r2SCAN gives an O atom (bonded to 2 In, 1 Ga and 1 Zn; 3.69 Å from the defect) at interstitial H (charge -1; as a hydroxyl; nearest metals Zn at 2.4 Å, Ga at 2.7 Å, In at 2.8 Å, In at 2.9 Å and Zn at 3.3 Å) in am-InGaZnO4 (remark: not checked against measurements; a learned potential made the glass; metals trap two of the electrons, and in HSE06 such forms are almost never as stable as charge +1; includes a lasting rearrangement of the glass; without the cell's charged background, about 0.2 eV higher per unit of positive charge; with the core hole its sign may differ) an initial-state ΔBE(O 1s) vs. the O mean in the defect-free film of 0.55 eV and an initial-state O 1s core-level binding energy shift relative to the same atom in the defect-free structure of 0.20 eV.
r2SCAN with HSE06 band edges gives fluorine substituting for oxygen in alpha-quartz SiO2 (P3_221, No. 154) (remark: such peaks were too low in GaN; this method missed its lab check on levels) a PL peak position for radiative hole capture by the -1 charge state of 2.27 eV.